At the HSE06@PBE level, CdZnW2O8 (cadmium zinc tungsten oxide) (space group P2) shows a calculated largest spacing between adjacent energy levels near the Fermi level of 4.637 eV and a calculated occupied-unoccupied gap of 4.637 eV.
At the SCAN level, a neutral native tantalum interstitial in TaNbC (tantalum niobium carbide) (space group P3m1) (simulation box of 27 atoms) shows an average DOS within approximately ±0.4 eV of the Fermi level of 0.350 states/eV per atom.
According to rev-vdW-DF2, a 2D sheet of MnPtS4 (manganese platinum sulfide) (space group P2/m) (2L) has a mean nearest-neighbor separation of 2.351 Å, a vertical distance between the top and bottom atoms of 7.937 Å and an average layer-to-layer distance of 5.335 Å.
At the PBEsol level, a neutral selenium vacancy in a sheet of Sc2SeTe2 (simulation box of 35 atoms) shows a vertical distance between the top and bottom atoms of 6.688 Å, an average nearest-neighbor outward relaxation at the defect site of 0.289 Å and a largest displacement of a host atom of 0.291 Å.
In experiments on MoN (phase not stated), the work function is 5.33 eV (capacitor top electrode material). At the r²SCAN level, the (10-10) facet of MoN (molybdenum nitride) (space group P63/mmc) (slab thickness = 7.4 Å) shows a work function φ of 4.8 eV.
According to PBE, hexagonal WC (space group P-6m2) (under -3% of biaxial strain in the (0001) plane) has an average DOS within approximately ±0.4 eV of the Fermi level of 0.135 states/eV per atom.
According to PBE, the (001) facet of pseudobrookite-type MgTi2O5 (slab thickness = 15.0 Å) (remark: doubtful: it includes the strain energy of another functional's geometry) has a γ_surf of 1.1 J/m².
According to r2SCAN+rVV10, the (100) facet of AuCd-type MoIr (slab thickness = 11.1 Å) has an average DOS within approximately ±0.2 eV of the Fermi level of 0.823 states/eV per atom.
At the MACE-MPA-0 (machine-learned potential) level, the (11-20) facet of CdZnSSe (space group R3m) (slab thickness = 6.0 Å) shows a γ_surf of 0.3 J/m².
As measured, ZrAl3 (phase not stated) has a work function of 3.31 eV (1400 K, approximate). According to PBEsol, the (100) facet of tetragonal ZrAl3 (slab thickness = 10.0 Å) has a work function φ of 4.3 eV.
At the r²SCAN level, the (001) facet of TiN (titanium nitride) (slab thickness = 10.6 Å) (remark: doubtful: it includes the strain energy of another functional's geometry) shows a γ_surf of 1.5 J/m².
According to HSE06, Sc2InGaO6 (scandium indium gallium oxide) (space group R3) (remark: doubtful: it includes the strain energy of another functional's geometry) has an excess enthalpy over a mechanical mixture of R32 ScInO3 and R32 ScGaO3 of -1.068 meV atom⁻¹.
At the MACE-MPA-0 (machine-learned potential) level, NaLiCu2TiSe4 (space group P-42m) shows an atomic volume of 24 Å³ per atom.
At the PBEsol level, In2GaAs3 (indium gallium arsenide) (space group I-4m2) shows an a-axis length of 4.206 Å, a unit cell dimension c of 17.87 Å, a volumetric mass density of 5.509 g/cc, a mean nearest-neighbor separation of 2.557 Å and a minimum nearest-neighbour distance of 2.500 Å.
According to SevenNet-0 (machine-learned potential), neutral interstitial fluorine in rock-salt PbSe (space group Fm-3m) (Pb-rich case, periodic cell with 32 atoms) has a formation energy of -2.3 eV.
According to PBE+D3(BJ), a 2D sheet of ZnTiSb2 (zinc titanium antimonide) (space group R3m) (4L) has a mean nearest-neighbor separation of 2.651 Å, a vertical distance between the top and bottom atoms of 23.57 Å and an average layer-to-layer distance of 6.598 Å.